Calculated properties

| Compound | Case | Theory | Result |
|---|---|---|---|
| cyclo[C(CH2CH3)(SiH3)CHCHCHCH] adsorbed on Ni/Si-terminated NiSi(010) (axes b < a < c) | - | rev-vdW-DF2 | maximum Si-H bond length within the adsorbate 1.73 angstrom |
| Si2H6 on Si-terminated CoSi2(111) with 3.6 preadsorbed CO per nm² | 1.12 nm² surface supercell | rev-vdW-DF2 | maximum Si-H bond length within the adsorbate 1.50 angstrom; d(Si–Si) in the adsorbate 2.35 angstrom |